Calculations on the beryllium–hydrogen complex (Be_Ga–H_i) in CuAu-I ordered InGaAs2 (P-4m2) (In and Ga in alternate (001) planes (the real alloy is mostly random), charge 0, atom: As with 1 H at 1.53 Å, 1 Ga at 2.47 Å and 2 In at 2.64 Å, 1.5 Å from the defect) with PBEsol ΔSCF on r²SCAN geometries (remark: such values missed their lab check; one k-point can split like atoms by about 0.3 eV) yield a core-level As 3d binding-energy shift (relative to the perfect crystal) of 0.43 eV.

Calculations on the copper–tin complex (Cu_Ga–Sn_Ga) in zinc-blende GaAs (F-43m) (charge -1, atom: As with 1 Cu at 2.35 Å, 2 Ga at 2.44 Å and 1 Sn at 2.58 Å, 2.3 Å from the defect) with r²SCAN ΔSCF (remark: such values missed their lab check; one k-point can split like atoms by about 0.3 eV) yield a core-level As 3d binding-energy shift (relative to the perfect crystal) of -0.37 eV, an initial-state part of the As 3d shift (relative to the perfect crystal) of -0.34 eV and a final-state (screening) part of the As 3d shift (relative to the perfect crystal) of -0.03 eV.

Calculations on an As atom (bonded to 1 Ga at 2.42 Å, 2 Al at 2.45 to 2.63 Å and 1 In at 2.63 Å; 3.7 Å from the defect's centre; 1.0 Å into the In0.5Ga0.5As from the interface) at a regular As-As bond with added F (charge -1; 0.2 Å into the In0.5Ga0.5As from the interface) in a stack of Al2O3 on the As-terminated In0.5Ga0.5As(001) surface with PBEsol ΔSCF on HSE06 geometries (remark: atoms' shifts narrowly missed their lab check; one small model of the interface; the alloy is an ordered stand-in; the passivant doesn't stay bonded at the defect) yield a core-level As 3d binding-energy shift (relative to the same atom without the defect) of -0.67 eV, an initial-state part of the As 3d shift (relative to the same atom without the defect) of -0.73 eV and a final-state (screening) part of the As 3d shift (relative to the same atom without the defect) of 0.06 eV.